DFT results

| Compound | Symmetry | Method | Result |
|---|---|---|---|
| KSbF4 | Pmmn | r²SCAN | shortest Sb–F bond length 1.95 angstrom; shortest K–F bond length 2.67 angstrom |
| BiAlRhO6 | P-31c | r²SCAN | Bi-site Vzz -8.38 ×10²¹ V/m²; EFG asymmetry (Bi) 0.00; magnitude of CQ(Bi) 85.5 MHz; highest NQR transition frequency for Bi 14.3 MHz; Al-site Vzz 0.31 ×10²¹ V/m²; EFG asymmetry (Al) 0.00 |